Q: What does PBEsol on HSE06 geometries give for a tantalum-for-gallium substitution in α-GaN (charge +1, spin 1/2, about Cs symmetry, nucleus: Ga with 4 N at 1.94 to 1.98 Å, 3.28 Å from the atom with the most spin, mean of 2 alike)?
A: The ⁶⁹Ga quadrupole coupling constant is 13.7 MHz and the local spin population from Voronoi analysis is 0.010 electrons.